DFT results

Pentakis(dimethylamido)tantalum adsorbed on a full inhibitor layer of acetylacetone (enol) (bound by Hacac → C5H7O2* + ½ H2; 2.5 per nm²) on bare Ru(0001) (1.57 nm² cell) was studied in r2SCAN+rVV10, where its min. d(H···H) between adsorbate and inhibitor equals 2.07 Å, its height of the precursor's Ta relative to the undisturbed layer's topmost non-H atom equals 0.6 Å and its net Bader charge of the adsorbed molecule equals 0.02 e.
Tetrakis(dimethylamido)hafnium adsorbed on a full inhibitor layer of ethanethiol (bound by EtSH → C2H5S* + ½ H2; 6.1 per nm²) on W(110) (clean surface) (1.48 nm² supercell) was studied in r2SCAN+rVV10, where its min. d(H···H) between adsorbate and inhibitor equals 2.13 Å, its height of the precursor's Hf relative to the undisturbed layer's topmost non-H atom equals 3.9 Å and its net Bader charge of the adsorbed molecule equals 0.02 e.